Computed values

According to DFT-r2SCAN, the manganese cobalt zinc oxide Mn₉Co₂ZnO₁₆ (space group C2) has a largest local spin magnetic moment μ_spin of 4.420 μB.
According to DFT-PBEsol, MnGa2S4 (space group I-4) (spins alternating (001) planes) has a largest local spin magnetic moment μ_spin of 4.032 μB and an E − E_FM (FM-initialized reference) of -9.81 meV per Mn atom.